Calculated properties

HgAl2O4 in Fd-3m was studied in r²SCAN+rVV10, where its V/N equals 11 Å³/atom.